Simulation summary

transition-state theory on optB88-vdW//r2SCAN+rVV10 (no better than guessing on published processes) run on bare Co(0001) versus methylated amorphous SiO2 (a model of SiOCH), with 2.8 Si-CH3 and 1.4 OH per nm², initial uptake of bis(ethylcyclopentadienyl)ruthenium after the inhibitor acetylacetone (enol) (100 Pa; a layer with a one-molecule gap in each cell wherever it stays), precursor at 10 Pa (remark: r2SCAN+rVV10 missed its lab check on sticking probabilities; first steps on ideal surfaces, not a film's selectivity; one patch of a glass that a learned potential made; the limits are for a further step that takes 1 s or no time; the slab may have a lower form; this approach missed its lab check on selectivity; uptake on Co(0001) may be too high; uptake on SiOCH may be too high) finished: lower estimate of log10 of the relative uptake rate, Co(0001) vs. SiOCH, at T = 150 °C = 14.1, upper limit of log10 of the uptake rate on Co(0001) over that on SiOCH at 150 °C = 17.8